Hf6C(2-1-11) slab (space group P-31m) / LDA / work function φ 4.1 eV
PtMg2Ge2(110) slab (space group C2/m) / r²SCAN / work function φ 3.5 eV
Ta5Si3N(21-32) slab (space group P63/mcm) / r²SCAN / work function φ 4.2 eV
Ta4GeB(111) slab (space group P4/mcc) / r²SCAN / work function φ 3.9 eV
PbPdLa(10-10) slab (space group P-62m) / r²SCAN / work function φ 3.6 eV
MoPbO2(001) slab (space group C2/m) / r²SCAN / work function φ 3.3 eV
CdRh3Hf2(10-12) slab (space group P-3m1) / r²SCAN / work function φ 4.5 eV
half-Heusler MgCuBi (space group F-43m), (100) surface / r²SCAN / work function φ 4.0 eV
Tl7S5(101) slab (space group C2/m) / r²SCAN / work function φ 4.2 eV
Ti2CN(10-14) slab (space group R-3m) / r2SCAN+rVV10 / work function φ 3.5 eV
Ni3Zr2Si(10-10) slab (space group P63/mmc), spin-paired calculation / r²SCAN / work function φ 3.7 eV
Pd6Ag3Ge (space group P21/m), (10-1) surface / r²SCAN / work function φ 4.5 eV
Nd3TiSb5 (space group P63/mcm), (21-30) surface / r²SCAN / work function φ 3.6 eV
GaCuMn(11-20) slab (space group P63/mmc) / r²SCAN / work function φ 4.6 eV
Ba2MgCu2 (space group R-3m), (0001) surface / r²SCAN / work function φ 2.5 eV
AlFe8(01-12) slab (space group R-3) / r²SCAN / work function φ 4.2 eV